Simulation summary

- Sm3Sb5O12 (No. 217): r²SCAN enthalpy of formation -2.38 eV/atom